First-principles data

crystal, space group, functional, remark, net magnetization [μ_B/atom]
ZnBeO₂, P4₁2₁2, DFT-PBE, -, 0.0
PbTiO3, R-3, r²SCANh, -, 0.0
InRe3Te4Br2, C2/m, r²SCAN+rVV10, -, 0.0
dolomite-type barium titanium borate, -, r²SCAN+U, -, 0.0
VNi₂B₄, Immm, DFT-r2SCAN, -, 0.0
Rb2In2H3, C2/m, DFT-r2SCAN, -, 0.0
As₂TeSe₂, C2, r²SCAN+D4, -, 0.0
NiWO4, I41md, r²SCAN+U, the magnetic order is undecided, 0.3
Ba3Hf2SnO9, Immm, DFT-r2SCAN, -, 0.0
SmRu₂Si₂, I4/mmm, DFT-PBE, 4f moments left out, 0.0
MnCoAs, P6₃/mmc, DFT-r2SCAN, -, 1.6
Co₉Ni₇H₄, P3̄m1, DFT-r2SCAN, the magnetic order is undecided, 0.9
AuInSe₂, Ibam, r²SCAN+rVV10, -, 0.0
Pb5Te4Se, I4/mmm, r²SCAN+rVV10, -, 0.0
CaBePN3, Pna21, DFT-r2SCAN, -, 0.0
LaVF₆, R3̄, r²SCAN+rVV10, the magnetic order is undecided, 0.2
Fe3Co4S, Im-3m, DFT-PBE, -, 1.9
Mn₃B₄, Immm, DFT-r2SCAN, -, 1.0
sodium hexachloromolybdate(III) (Na₃MoCl₆), P3̄1c, r²SCAN+U, the magnetic order is undecided, 0.3
LiOsRh2, Imm2, DFT-PBE, -, 0.0
Ba(OH)Cl·2H₂O, Amm2, r²SCAN+rVV10, -, 0.0
Th₂TeI₂, R3̄m, DFT-PBE, -, 0.0
FeO(OH), Fdd2, r²SCAN+U, -, 0.0
Ni₄ZnGa, Amm2, DFT-r2SCAN, -, 0.1